When FeNiO$_{2}$ (C2/m, #12) (+2% isotropic strain within the (100) plane) is calculated with GGA-PBE, the magnetic moment is 0.00 μB per atom. When InLi (Pm$\bar{3}$m, #221) is calculated with CHGNet 0.3.0 (machine-learned potential), the elastic constant C11 is 14.75 GPa, the elastic constant C12 is 31.31 GPa and the elastic constant C44 is 7.05 GPa. When W2MoSe9 (Cmmm) is calculated with WC, the volume is 32.1 Å³ per atom. When ordered W$_{0.25}$Mo$_{0.75}$O$_{3}$ (Pm, #6) is calculated with rVV10, the formation energy is -2.13 eV per atom. We ran PET-MAD-S 1.6 (machine-learned potential) on AsGa$_{2}$P$_{4}$Sb$_{3}$ (R3m, #160) and found that its formation energy is 0.03 eV per atom. When AsSbSeTe2 (Imm2) is calculated with revTPSS, the density of states within about 0.2 eV of the Fermi level is 0.543 states/eV per atom. When ordered Sc$_{0.5}$In$_{0.5}$N (P3m1, #156) (+1.5% isotropic strain within the (0001) plane) is calculated with GGA-PBE, the volume is 15.6 Å³ per atom. When CdLi$_{2}$Se$_{4}$Si (I$\bar{4}$, #82) is calculated with GGA-PBE, the static dielectric constant is 8.7. When ordered Mg$_{0.5}$Cd$_{0.5}$Se (P3m1, #156) is calculated with LDA, the elastic constant C33 is 81.45 GPa and the elastic constant C44 is 13.22 GPa. When SeSn$_{2}$Te$_{4}$Zn$_{3}$ (Cm, #8) is calculated with HSE06@PBE, the computed band gap is 0.49 eV. We ran LDA on spinel Mg$_{2}$O$_{4}$V and found that its lowest optical phonon at the zone centre (negative if imaginary) is 196.8 cm⁻¹. When PdNiIn3 (P3m1) (+0.75% uniaxial strain along [11-20]) is calculated with GGA-PBE, the density of states within about 0.2 eV of the Fermi level is 0.332 states/eV per atom, the energy relative to the unstrained cell is 0.346 meV/atom and the uniaxial stress, positive in tension is 0.701 GPa. When BaO$_{6}$SrTi$_{2}$ (P4mm, #99) (uniaxial strain ∥ [100]: +2.4%) is calculated with PET-OMAD-S (machine-learned potential) (remark: without LO-TO splitting), the highest zone-center phonon is 744 cm⁻¹. When GeSi2N4 (P21/m) is calculated with GGA-PBEsol, the hole mass (harmonic mean over directions) is 1.114 m_e. When ordered W$_{0.5}$Mo$_{0.5}$S$_{2}$ (P$\bar{6}$m2, #187) (6 GPa) is calculated with PBE+D3(BJ), the lowest optical phonon at the zone centre (negative if imaginary) is 49.55 cm⁻¹, the mean electronic relative permittivity is 13.44 and the long-wavelength refractive index (mean over directions) is 3.667. We ran SevenNet-0 (machine-learned potential) on L11 AgPt (R$\bar{3}$m, #166) and found that its volume is 16.5 Å³ per atom.